{"compound": "WCo7P2", "space_group": "I4/mmm", "method": "r²SCAN", "r²SCAN-calculated μ_0M_s [T]": 0.18}
{"compound": "LiCuFe2Te4", "space_group": "I-42m", "method": "r²SCAN", "r²SCAN-calculated μ_0M_s [T]": 0.00}